Formula & Case & Functional & 4ph share of the total scattering rate of heat-carrying phonons at room temperature (HSE06 phonon BTE) [%] & Phonon mean-free-path at a normalised accumulated thermal conductivity of 0.5 at room temperature (Peierls–Boltzmann equation, HSE06) [nm] \\
\hline
Magnéli phase V$_4$O$_7$ & temperature: 300 & HSE06 hybrid DFT & 2.5 & 56.4 \\